Within HSE06 ΔSCF on r2SCAN+rVV10 geometries, a C atom (in C11H24HfN3; bonded to 3 H and N; one of 6 alike) of reacted HfCp(NMe2)3 (turned into C11H24HfN3 (with H from the slab, on O)) on amorphous SiO2 with 4.1 OH per nm² (coverage 0.69 per nm²) (remark: its lab check passed, but had no case like this; one small patch, and a learned potential made the glass; the surface is metastable, as it has a lower form; other products may be lower) is found to have an EB(C 1s) (adsorbate-free surface E_vac = 0, calibrated to one experimental line) of 290.44 eV.